Calculated properties

* Cs3Sc2Br9 (No. 160): DFT-HSE06 theoretical E_gap 4.2 eV
* La3SbTe3 (No. 5): DFT-HSE06 theoretical E_gap 0.9 eV
* Heusler Ba2HgSn: DFT-HSE06 theoretical E_gap 0.3 eV
* BaAuBi (F-43m): DFT-HSE06 theoretical E_gap 0.0 eV
* Bi2O3 (No. 136): DFT-HSE06 theoretical E_gap 1.8 eV [experiment: Bi2O3 (α): band gap = 2.85 eV (indirect)]
* LiBS2 (No. 33): DFT-HSE06 theoretical E_gap 4.4 eV
* NiF3 (Fm-3m): r2SCAN+U theoretical E_gap 0.4 eV
* LiAlAsCl7 (P63mc): r2SCAN+D4 theoretical E_gap 3.8 eV
* Li2CuSb (No. 216): DFT-PBE theoretical E_gap 0.5 eV
* PbCu(OH)4 (No. 1): DFT-r2SCAN theoretical E_gap 1.5 eV
* Li3SbS4 (No. 31): r2SCANh theoretical E_gap 3.4 eV
* La3SbO3 (No. 12): DFT-HSE06 theoretical E_gap 1.3 eV
* Co3VSe4 (No. 160): DFT-r2SCAN theoretical E_gap 0.9 eV
* KGeCl5 (P4/m): DFT-HSE06 theoretical E_gap 2.7 eV
* HeCoF3 (No. 127): r2SCAN+U theoretical E_gap 2.5 eV
* Be(HCO2)2 (No. 122): DFT-PBE theoretical E_gap 5.4 eV
* Li4BaTe3 (No. 123): DFT-HSE06 theoretical E_gap 2.2 eV
* MgTiVB6 (No. 187): DFT-PBE theoretical E_gap 0.0 eV
* CsRb2Tl3Bi2 (Cmcm): DFT-PBE theoretical E_gap 0.6 eV
* TiNb2S6 (No. 8): optB86b-vdW theoretical E_gap 0.0 eV
* ZrSiO4 (No. 141): evGW0 theoretical E_gap 7.7 eV [experiment: band gap = 6.5 eV (body-centred tetragonal, approximate experimental value)]
* RbTlTeBr6 (No. 216): DFT-HSE06 theoretical E_gap 2.4 eV
* anti-La2O3-type Mg3Sb2: DFT-HSE06 theoretical E_gap 0.6 eV [experiment: band gap = 0.82 eV (0 K)]
* InNb2CTe2 (No. 164): DFT-r2SCAN theoretical E_gap 0.0 eV
* Pt3Br2Cl4 (No. 71): DFT-HSE06 theoretical E_gap 1.9 eV
* La2LuCl9 (P321): DFT-HSE06 theoretical E_gap 6.5 eV
* PbThF6 (No. 67): r2SCAN+rVV10 theoretical E_gap 5.9 eV
* Eu3SnI8 (P-3m1): r2SCAN+rVV10 theoretical E_gap 1.1 eV
* ZnGaZrN3 (No. 160): DFT-HSE06 theoretical E_gap 3.1 eV
* CaVHO2 (No. 123): DFT-r2SCAN theoretical E_gap 0.1 eV
* BeP2O6 (No. 5): DFT-HSE06 theoretical E_gap 8.1 eV
* Lu2HfO5 (P-1): DD-r2SCANH with spin-orbit coupling theoretical E_gap 6.7 eV